Simulation summary

r²SCAN+U predicts that Cs2VH4F10 (space group P21/c) has a size of the V NMR quadrupolar coupling C_Q of 9.20 MHz and a highest nuclear quadrupole resonance frequency of vanadium of 1.97 MHz.

DFT (r2SCAN) predicts that CaMg₂AsN (space group P4/mmm, #123) has a size of the Mg NMR quadrupolar coupling C_Q of 24.1 MHz, a highest nuclear quadrupole resonance frequency of magnesium of 7.23 MHz, a principal EFG component V_zz at the As site of 13.9 ×10²¹ V/m², an electric field gradient asymmetry η at the arsenic nucleus of 0.00, a size of the As NMR quadrupolar coupling C_Q of 104 MHz and a highest nuclear quadrupole resonance frequency of arsenic of 52.2 MHz.

r²SCAN+rVV10 gives BiSbTe3 (space group R3m) a size of the Sb NMR quadrupolar coupling C_Q of 4.28 MHz and a highest nuclear quadrupole resonance frequency of antimony of 1.28 MHz.

DFT (r2SCAN) predicts that lanthanum scandium oxide (LaScO₃) (space group I4/mcm, #140) has a size of the Sc NMR quadrupolar coupling C_Q of 13.0 MHz and a highest nuclear quadrupole resonance frequency of scandium of 2.79 MHz.

r²SCAN+rVV10 gives CuGaGeTe₄ (space group I-4, #82) a size of the Ga NMR quadrupolar coupling C_Q of 1.91 MHz, a highest nuclear quadrupole resonance frequency of gallium of 0.957 MHz, a principal EFG component V_zz at the Ge site of 0.191 ×10²¹ V/m², an electric field gradient asymmetry η at the germanium nucleus of 0.00, a size of the Ge NMR quadrupolar coupling C_Q of 0.907 MHz and a highest nuclear quadrupole resonance frequency of germanium of 0.151 MHz.

r²SCAN+rVV10 predicts that Cs₂CuBr₅ (space group I4mm, #107) has a size of the Cu NMR quadrupolar coupling C_Q of 72.6 MHz and a highest nuclear quadrupole resonance frequency of copper of 36.3 MHz.

r²SCAN+rVV10 predicts that CsLiBi₂Se₄ (space group Cmcm, #63) has a size of the Li NMR quadrupolar coupling C_Q of 0.091 MHz, a highest nuclear quadrupole resonance frequency of lithium of 0.047 MHz, a principal EFG component V_zz at the Bi site of 2.87 ×10²¹ V/m², an electric field gradient asymmetry η at the bismuth nucleus of 0.33, a size of the Bi NMR quadrupolar coupling C_Q of 29.2 MHz and a highest nuclear quadrupole resonance frequency of bismuth of 4.83 MHz.

r²SCAN+rVV10 predicts that C₈H₉BF₅NS (space group P-1, #2) has a size of the N NMR quadrupolar coupling C_Q of 2.06 MHz, a highest nuclear quadrupole resonance frequency of nitrogen of 1.73 MHz, a principal EFG component V_zz at the S site of 23.7 ×10²¹ V/m², an electric field gradient asymmetry η at the sulfur nucleus of 0.81, a size of the S NMR quadrupolar coupling C_Q of 39.8 MHz and a highest nuclear quadrupole resonance frequency of sulfur of 22.0 MHz.